PBEsol predicts that a Ti_Mn center in tetragonal CoMnNi2 (space group P4/mmm) (sublattice concentration 1/8) has a near-Fermi-level density of states (DOS, window half-width ≈ 0.4 eV) of 1.307 states/eV per atom, a spin polarisation near the Fermi level of 14.89 %, a total magnetization of the cell of 32.47 Bohr magnetons and a maximum local spin moment of 2.672 Bohr magnetons.
vdW-DF-C09 gives rhombohedral In3La4Mg (space group R-3m) a near-Fermi-level density of states (DOS, window half-width ≈ 0.4 eV) of 0.867 states/eV per atom.
PBEsol gives an Al_Zn center in tetragonal Rh2Zn (space group I4/mmm) (sublattice concentration 1/9) a near-Fermi-level density of states (DOS, window half-width ≈ 0.4 eV) of 1.154 states/eV per atom.
SG4 gives Sr3Ni4Cu4 (space group I-42m) (remark: doubtful: the average over energy may be far from the value at the Fermi level itself, and can even change the other way) a near-Fermi-level density of states (DOS, window half-width ≈ 0.4 eV) of 0.789 states/eV per atom.
vdW-DF predicts that an Al_Ti[0] center (next to 1 Ag, 5 Al, 6 Cu and 4 Ti) in orthorhombic AgAl4Cu3Ti4 (space group Amm2) (36 atoms per supercell) has a near-Fermi-level density of states (DOS, window half-width ≈ 0.4 eV) of 0.793 states/eV per atom, a spin polarisation near the Fermi level of -5.34 % and a maximum local spin moment of 1.006 Bohr magnetons.
rev-vdW-DF2 gives a Ca_Sr center in rhombohedral Rh3SnSr2 (space group R-3m) (sublattice concentration 1/8) a near-Fermi-level density of states (DOS, window half-width ≈ 0.4 eV) of 0.738 states/eV per atom.
r2SCAN predicts that a Cu_Ru center (site 1 of 4) in hexagonal Ir3Ru7 (space group P-6m2) (4.76% Cu substitution) has a near-Fermi-level density of states (DOS, window half-width ≈ 0.4 eV) of 0.872 states/eV per atom.
PBEsol predicts that monoclinic AgPd4 (space group C2/m) (remark: doubtful: it relaxed to a cell whose proportions differ from the given one's by over 8%) has a near-Fermi-level density of states (DOS, window half-width ≈ 0.4 eV) of 1.424 states/eV per atom.
PBEsol predicts that BaPd5Au7 (space group C2) has a near-Fermi-level density of states (DOS, window half-width ≈ 0.4 eV) of 0.498 states/eV per atom.
HSE06 gives a Pt_Pd center in monoclinic PdV5 (space group C2/m) (sublattice concentration 1/4) a near-Fermi-level density of states (DOS, window half-width ≈ 0.4 eV) of 0.645 states/eV per atom.
PBEsol predicts that a Sb_W center (site 2 of 4) in rhombohedral C2SiW (space group R3m) (25% Sb substitution) has a near-Fermi-level density of states (DOS, window half-width ≈ 0.4 eV) of 0.345 states/eV per atom.
r2SCAN+rVV10 predicts that a v_C[0] center (next to 2 Al, 1 Ti and 3 V) in triclinic AlC4TiV2 (space group P-1) (32 atoms per supercell) has a near-Fermi-level density of states (DOS, window half-width ≈ 0.4 eV) of 0.334 states/eV per atom.
r2SCAN+SOC gives Sc5Ir3 (space group P-1) a near-Fermi-level density of states (DOS, window half-width ≈ 0.4 eV) of 0.650 states/eV per atom.
LDA gives Ge substituting for C in Ti4C2PSe (space group P-6m2) (1 in 8) a near-Fermi-level density of states (DOS, window half-width ≈ 0.4 eV) of 0.457 states/eV per atom.
LDA predicts that rhombohedral NiPd3Sb8 (space group R-3) has a near-Fermi-level density of states (DOS, window half-width ≈ 0.4 eV) of 0.400 states/eV per atom.
BLYP gives orthorhombic NiTi2W (space group Cmmm) a near-Fermi-level density of states (DOS, window half-width ≈ 0.4 eV) of 0.954 states/eV per atom.
HSE06 gives tetragonal FeTaV (space group P4/nbm) a near-Fermi-level density of states (DOS, window half-width ≈ 0.4 eV) of 0.697 states/eV per atom.
MS1 gives hexagonal Bi2GaHf6 (space group P-62m) a near-Fermi-level density of states (DOS, window half-width ≈ 0.4 eV) of 0.396 states/eV per atom.
HSE06 predicts that a La_Sr center in tetragonal Ba2InSr (space group P4/mmm) (sublattice concentration 1/8) has a near-Fermi-level density of states (DOS, window half-width ≈ 0.4 eV) of 0.946 states/eV per atom.
PBEsol predicts that YZn2O6 (space group P-31m) has a near-Fermi-level density of states (DOS, window half-width ≈ 0.4 eV) of 1.231 states/eV per atom.
HSE06 predicts that HfSc3Zn2Al6 (space group R3m) has a near-Fermi-level density of states (DOS, window half-width ≈ 0.4 eV) of 0.475 states/eV per atom.
MVS gives monoclinic CNRuV3 (space group C2) (remark: doubtful: the average over energy may be far from the value at the Fermi level itself, and can even change the other way) a near-Fermi-level density of states (DOS, window half-width ≈ 0.4 eV) of 0.650 states/eV per atom.
N12 predicts that rhombohedral AuCu5Sn6 (space group R-3) has a near-Fermi-level density of states (DOS, window half-width ≈ 0.4 eV) of 0.339 states/eV per atom.
TASK gives OsAl2B2 (space group P4/mbm) a near-Fermi-level density of states (DOS, window half-width ≈ 0.4 eV) of 0.198 states/eV per atom.